Formula	Space group	Case	Functional	Remark	Result
3/4-ML F-covered GaN(0001) (ML = one F per top Ga)	-	etch step *GaF2 + HF(g) → *GaF2-F + H (on 1 N) (HF splitting its H-F bond), cell area 1.05 nm²	RPBE//r2SCAN+rVV10	not checked against measurements; other bonds change too; the polar slab has an unscreened field; the product isn't quite the equation's	energy change from the separated reactants to the product 0.34 eV
MoI₃* → MoI₂* + I* on the Si-terminated Mo₅Si₃(110) surface	-	-	rev-vdW-DF2	this method puts whole depositions too far uphill	energy of reaction with all species adsorbed separately -0.49 eV
ZrO₂:(Zn,W) in the polar Pca2₁ phase, on 6.25% and 6.25% of cation sites respectively	-	zero stress, one Zr₂₈Zn₂W₂O₆₄ SQS supercell, best unconstrained minimum-energy path found for switching 32 f.u.	r2SCAN+rVV10	not checked against measurements	ΔEsw (switching barrier) 14.2 meV per formula unit
Ru at the coincidence interface of Mo(110) with Ru(0001)	-	solute coverage 1 atom per 1.05 nm², 15:16 coincidence cell, 24.7° rotation, Ru strained 3% and 0.9%	DFT-r2SCAN	not checked against measurements; an idealized interface, with no sites tried inside the Ru	E_seg,min (from a bulk Mo substitutional site, negative if bound) -0.40 eV
hydrogen interstitial near the heterointerface of an amorphous Al₂O₃ film on amorphous InGa₃Zn₂O₈	-	within amorphous InGa₃Zn₂O₈, 6.4 Å off interface 1, attached to 1 O in charge state q = +1, to 2 Zn in charge state q = -1, electron chemical potential at the VBM of a-InGa₃Zn₂O₈, H₂ molecules as reference	HISS	one site in one model; its depth differs with its charge; not checked against measurements	formation energy (q = -1) 4.27 eV
ZrO₂ (monoclinic, P21/c) with an Se anion-site fraction of 3.12%	-	relaxed lattice, Zr₃₂O₆₂Se₂ simulation cell	DFT-r2SCAN	not checked against measurements	one third of the trace of the optical dielectric tensor 5.19
GaN (space group P6_3mc) doped with 6.1×10²⁰ cm⁻³ of F replacing 1.39% of the N atoms	-	neutral dopants in periodic images, cell of undoped host at r2SCAN, Cs, no SOC	TASK on r2SCAN geometries	not checked against measurements; another form is close in energy, and other methods may prefer it	calculated ⟨E⟩ − Ev of the impurity band in the bandgap 1.45 eV; calculated E_bottom(in-gap impurity band) − EV 1.32 eV; calculated E_max(in-gap impurity band) − Ev 1.49 eV; fractional occupation of the impurity band in the band gap 100 %; fraction of the in-gap impurity band localized on F 8 %; in-gap IB weight on the NN atoms of F 43 %
hydroxylated bixbyite Y₂O₃(111) with 3.1 bridging OH nm⁻²	-	reaction OH* + MeOH → OMe* + H2O (surface group's replacement), simulation cell of area 1.94 nm²	rev-vdW-DF2//r2SCAN+rVV10	not checked against measurements; the product isn't quite the equation's	overall reaction energy ΔE (isolated reactants → isolated products) -0.01 eV; ΔE (separated reactants → adsorbed products, before desorption) -1.01 eV; energy required to desorb the gaseous product 1.00 eV
Al₃Hf	No. 139	free-standing 0.7 nm thick (112) film, D0₂₂ (tI8) phase, 3-atomic-layer film, temperature 300 K, current flowing along [1-10]	DFT-r2SCAN	not checked against measurements	width-normalized ballistic conductance 4.82 G₀/nm; area-specific ballistic conductance G_bal/A 0.530 ×10¹⁵ S/m²; area-normalized ballistic conductance relative to bulk 1.14; conductivity normalised by its bulk value at the same constant τ 0.543
ZrSSe over PtSe₂ (S, Zr and Se planes from the bottom up) at the AbC AbC/AbC BcA midpoint stacking	-	site letters run upward, cations lowercase and anions uppercase, layers constrained to equal in-plane lattice constants	optB86b-vdW	not checked against measurements; sensitive to the choice of valence shells	stacking energy relative to AbC AbC 30.53 meV per unit cell; interlayer distance between facing atomic planes 3.070 angstrom
the reaction Si3H8* → SiH3SiH2* + SiH3* on Si-terminated CoSi2(111) precovered with 5.4 Co per nm²	-	1.12 nm² cell	harmonic transition-state theory on RPBE//rev-vdW-DF2	the program warned about an electronic state; the path may rise further; only an estimate, as no saddle converged	log10(k_rev/s⁻¹) at 300 °C, per site at unit coverages -8.9; base-10 logarithm of the reactive sticking coefficient at 300 °C 0.0
antipolar orthorhombic (Pbca) ZrO2 with Si on 3.12% of the cation sites and Sn on 3.12% of the cation sites	-	stress-free, one quasi-random Zr30SiSnO64 cell	DFT (LDA)	not checked against measurements	minimum pseudocubic lattice parameter 4.976 angstrom; second-longest pseudocubic lattice parameter 5.028 angstrom; max(apc, bpc, cpc) 5.191 angstrom